Calculated properties

LC-ωPBE-D3(BJ)/SMD//B3LYP-D4 run on aqueous Ge–Si oxidation reaction between H₂O₂ and the GeH(GeH₃)(SiH₃)–SiH₃ molecular cluster model of SiGe, 3 extra explicit H2O, [etchant] = 1 M, multistep oxidation pathway (remark: this method missed its lab check) finished: Gibbs energy of the reactant complex relative to the separated reactants (25 °C) = 28.1 kJ/mol, Gibbs energy of the intermediate relative to the separated reactants (with the bond broken and nothing in its place, 25 °C) = 119.2 kJ/mol, Gibbs energy of the second transition state relative to the separated reactants (Ge-O forms and O-O breaks, 25 °C) = 164.2 kJ/mol, Gibbs energy of the product complex relative to the separated reactants (25 °C) = -382.8 kJ/mol
ωB97M-V/SMD//B3LYP-D4 run on oxidative attack of H₂O₂ on the Si–Si bond of SiH₂(OH)–SiH(SiH₃)₂ (a cluster representing silicon) in water, 3 extra explicit H2O, [etchant] = 1 M, multistep oxidation pathway (remark: this method missed its lab check) finished: Gibbs energy of the reactant complex relative to the separated reactants (25 °C) = 25.9 kJ/mol, Gibbs energy of the first intermediate relative to the separated reactants (adduct, 25 °C) = 70.7 kJ/mol, Gibbs energy of the second transition state relative to the separated reactants (2 H transfers, 25 °C) = 73.8 kJ/mol, Gibbs energy of the second intermediate relative to the separated reactants (adduct, 25 °C) = 38.0 kJ/mol, Gibbs energy of the third transition state relative to the separated reactants (Si-O forms, Si-Si breaks, O-O breaks and H transfer, 25 °C) = 90.9 kJ/mol, Gibbs energy of the product complex relative to the separated reactants (25 °C) = -494.7 kJ/mol
ωB97M-V/SMD//B3LYP-D4 run on aqueous Ga–N oxidation reaction between Br₂ and the GaCl₂(H₂O)–NH₂ molecular cluster model of GaN, 3 further explicit waters, etchant at 1 mol/L (remark: this method missed its lab check; includes the metal's uptake of water; the metal may hold too few waters) finished: Gibbs energy of the reactant complex relative to the separated reactants (25 °C) = 28.7 kJ/mol, Gibbs energy of the product complex relative to the separated reactants (25 °C) = 22.7 kJ/mol
ωB97M-V/C-PCM//B3LYP-D4 run on the aqueous cleavage of the Si-N bond of Si(NHSiH3)(NH2)2-NHSiH3 (a cluster model of silicon nitride) by water (helped by H3PO4), 3 further explicit waters, etchant at 1 mol/L, associative path (remark: this method missed its lab check) finished: Gibbs energy of the reactant complex relative to the separated reactants (25 °C) = -7.8 kJ/mol, Gibbs energy of the first transition state relative to the separated reactants (Si-O forms, 25 °C) = 23.6 kJ/mol, Gibbs energy of the first intermediate relative to the separated reactants (adduct, 25 °C) = 6.4 kJ/mol, Gibbs energy of the second transition state relative to the separated reactants (H transfer, 25 °C) = 30.2 kJ/mol, Gibbs energy of the second intermediate relative to the separated reactants (adduct, 25 °C) = 27.9 kJ/mol, Gibbs energy of the third intermediate relative to the separated reactants (adduct, 25 °C) = -39.1 kJ/mol
DLPNO-CCSD(T)/CBS//B3LYP-D4 plus ωB97M-V/SMD solvation run on the aqueous cleavage of the Si-O bond of Si(OSiH3)2(OH)-OSiH3 (a cluster model of SiO2) by HF with H3O⁺, 3 further explicit waters, etchant at 1 mol/L, its parts already together, associative path (remark: this method missed its lab check) finished: Gibbs energy of the reactant complex relative to the separated reactants (25 °C) = 28.0 kJ/mol, Gibbs energy of the first transition state relative to the separated reactants (Si-F forms and H transfer, 25 °C) = 78.2 kJ/mol, Gibbs energy of the first intermediate relative to the separated reactants (adduct, 25 °C) = 56.9 kJ/mol, Gibbs energy of the second transition state relative to the separated reactants (H transfer, 25 °C) = 57.8 kJ/mol, Gibbs energy of the second intermediate relative to the separated reactants (adduct, 25 °C) = 42.5 kJ/mol, Gibbs energy of the product complex relative to the separated reactants (25 °C) = 19.9 kJ/mol
ωB97M-V/C-PCM//B3LYP-D4 run on aqueous-phase scission of the silicon–nitrogen bond in Si(NH₂)₃-N(CH₃)₂ (a molecular model for SiCN) by HF, with 3 extra explicit water molecules and 1 M etchant, via an associative route (remark: this method missed its lab check) finished: Gibbs energy of the reactant complex relative to the separated reactants (25 °C) = -13.7 kJ/mol, Gibbs energy of the first transition state relative to the separated reactants (Si-F forms, 25 °C) = 8.8 kJ/mol, Gibbs energy of the intermediate relative to the separated reactants (adduct, 25 °C) = -37.0 kJ/mol, Gibbs energy of the second transition state relative to the separated reactants (Si-N breaks, 25 °C) = -31.5 kJ/mol, Gibbs energy of the product complex relative to the separated reactants (25 °C) = -90.1 kJ/mol
LC-ωPBE-D3(BJ)/SMD//B3LYP-D4 run on the aqueous cleavage of the Si-N bond of Si(CH3)2(NH2)-NHSiH3 (a cluster model of SiCN) by acid hydrolysis with H3O⁺, 3 further explicit waters, etchant at 1 mol/L, associative path (remark: this method missed its lab check) finished: Gibbs energy of the reactant complex relative to the separated reactants (25 °C) = -27.8 kJ/mol, Gibbs energy of the first transition state relative to the separated reactants (Si-O forms and 2 H transfers, 25 °C) = 20.3 kJ/mol, Gibbs energy of the first intermediate relative to the separated reactants (adduct, 25 °C) = 11.7 kJ/mol, Gibbs energy of the second transition state relative to the separated reactants (H transfer, 25 °C) = 11.5 kJ/mol, Gibbs energy of the second intermediate relative to the separated reactants (adduct, 25 °C) = -41.3 kJ/mol, Gibbs energy of the third transition state relative to the separated reactants (Si-N breaks, 25 °C) = -26.8 kJ/mol
LC-ωPBE-D3(BJ)/SMD//B3LYP-D4 run on oxidative attack of the HO₂⁻ ion in water on the Si–Si bond of SiH(OH)-Si at a (100)-type edge of the hydrogen-terminated Si10 cage model of silicon, 3 extra explicit H2O, [etchant] = 1 M, multistep oxidation pathway (remark: this method missed its lab check) finished: Gibbs energy of the reactant complex relative to the separated reactants (25 °C) = -15.5 kJ/mol, Gibbs energy of the first transition state relative to the separated reactants (Si-O forms, 25 °C) = 28.8 kJ/mol, Gibbs energy of the intermediate relative to the separated reactants (adduct, 25 °C) = 3.2 kJ/mol, Gibbs energy of the second transition state relative to the separated reactants (Si-O forms, Si-Si breaks, O-O breaks and H transfer, 25 °C) = 32.2 kJ/mol, Gibbs energy of the product complex relative to the separated reactants (25 °C) = -498.6 kJ/mol